Simulation summary

Q: What does r²SCAN give for PbLi2GeS4 (space group I-42m, tetragonal)?
A: The density ρ is 4.18 g cm⁻³, the decomposition energy ΔEd (compound minus competing phases) is -14 meV atom⁻¹ and the cohesive energy Ec is 3.66 eV/atom.
Experiment gives PbLi2GeS4 (I-42m) a density of 4.244 g/cm³ (tetragonal, 173 K, calculated from X-ray cell).